DFT results

GdPtZn2 (Cmcm) was studied in DFT-r2SCAN, where its volumetric mass density equals 10.85 g/cc, its energy relative to competing phases equals 29 meV per atom, its E$_{coh}$ equals 3.91 eV atom⁻¹ and its DOS at E$_{F}$ equals 0.56 per eV per atom.

Within DFT-r2SCAN, Ba$_{2}$ZnTeO$_{6}$ (Fm$\bar{3}$m) is found to have a lowest antisite pair formation energy of 4.26 eV.

SrZnCo(PO$_{4}$)$_{2}$ (P$\bar{1}$) was studied in r²SCAN+U, where its volume per atom equals 11.9 Å³/atom.

Within DFT-r2SCAN, TaCoB$_{2}$ (Pnma) is found to have a r2SCAN-calculated fluorine adsorption energy ΔE_F of -1.512 eV.

Within DFT-r2SCAN, the (13-1) surface of CaMg11Al (C2/m) is found to have a surface energy of 0.79 J/m2.

Ag$_{2}$GaTe$_{3}$ (Cc) was studied in DFT-r2SCAN, where its volumetric mass density equals 6.01 g/cc, its energy relative to competing phases equals 41 meV per atom, its E$_{coh}$ equals 2.78 eV atom⁻¹ and its DOS at E$_{F}$ equals 0.51 per eV per atom.

Zr$_{2}$CoCuGe$_{2}$ (P3m1) was studied in r²SCAN+rVV10, where its bulk modulus equals 153 GPa.

Within DFT-r2SCAN, Fe at infinite dilution in Hf$_{6}$N (P$\bar{3}$1m) is found to have an enthalpy of dissolution per Fe atom of 1.56 eV, a solution enthalpy ΔH$_{sol}$ of Fe at the solid solubility limit of 1.95 eV and a Fe impurity relaxation volume Ω$_{rel}$ of -8.0 Å³.

Experimentally, Cu2CdGeTe4 (I-42m) has a density of 6.12 g/cm³ (stannite, 300 K, X-ray). Cu2CdGeTe4 (I-42m) was studied in r²SCAN+rVV10, where its volumetric mass density equals 6.06 g/cc, its energy relative to competing phases equals 13 meV per atom and its E$_{coh}$ equals 3.16 eV atom⁻¹.

Within r²SCAN+U with 0 eV on Ti, a FeTi$_{2}$O$_{5}$(110) slab (Cmcm) (on: cation, u: Ti 0) is found to have a ΔE$_{ads}$(NH$_{3}$) at a metal/metalloid cation site of -1.06 eV.

Within DFT-r2SCAN, an YHf$_{3}$Ir$_{2}$(111) slab (Fd$\bar{3}$m) is found to have a surface energy of 1.43 J/m2.

TiNb$_{6}$Mo$_{3}$ (P2$_{1}$/m) was studied in DFT-r2SCAN, where its volumetric mass density equals 8.67 g/cc, its energy relative to competing phases equals 19 meV per atom, its E$_{coh}$ equals 6.09 eV atom⁻¹ and its DOS at E$_{F}$ equals 0.92 per eV per atom.